Simulation summary

- hydroxylated monoclinic ZrO2(-111), with 4.5 bridging OH per nm², carrying the product of O-H* + Mo(NtBu)2(NMe2)2 → O-Mo(NtBu)2(NMe2)* + HNMe2, H2 adsorbed, 1.33 nm² supercell: rev-vdW-DF2//r2SCAN+rVV10 (remark: not checked against measurements) adsorption energy of the intact molecule, negative when bound -0.09 eV
- clean Mo(110) surface, MoF6 adsorbed on a full inhibitor layer of pyridine (bound by pyridine → C5H4N* + ½ H2; 4.6 per nm²), less one molecule per cell,, 1.54 nm² supercell: optB88-vdW//r2SCAN+rVV10 (remark: not checked against measurements; the inhibitors move aside, over an unknown barrier) adsorption energy of the intact molecule, negative when bound -2.53 eV
- clean amorphous Al2O3, tricarbonyl(2,3-dimethylbutadiene)ruthenium adsorbed, 1.11 nm² supercell: r2SCAN+rVV10 (remark: one patch of a glass that a learned potential made) adsorption energy of the intact molecule, negative when bound -1.24 eV
- amorphous Ta2O5 at an OH density of 4.7 per nm² on which Ru(cymene)(chd) has bound as O-Ru(cymene)(chd·H)* by taking H from a surface O-H*, H2 adsorbed, 1.27 nm² supercell: optB88-vdW//r2SCAN+rVV10 (remark: not checked against measurements; one patch of a glass that a learned potential made; the slab has a lower form) adsorption energy of the intact molecule, negative when bound -0.16 eV